Simulation summary

C at the coincidence interface of Ir(111) with N-terminated wurtzite AlN(000-1), most stable site, one solute atom per 0.77 nm², matched at 4:3 surface cells, rotated by 30°, AlN strained by 1% and 1%
functional: r2SCAN meta-GGA
remark: an idealized interface, with no sites tried inside the AlN
nearest Ir neighbor distance of the C solute: 1.91 Å
C solute charge from Bader analysis: -0.44 e
C solute Voronoi volume: 11.8 Å³